Computed values

- θ-Al$_{2}$O$_{3}$, vacancy on the oxygen sublattice, charge -1, spin 1/2, on the O site with 3 Al at a mean 1.79 Å, about Cs symmetry, nucleus: Al with 5 O at 1.89 to 2.07 Å, with the most spin: DD-PBE0 on HSE06 geometries ²⁷Al C$_{Q}$ -6.29 MHz, atomic spin population (Voronoi partitioning) 0.281 electrons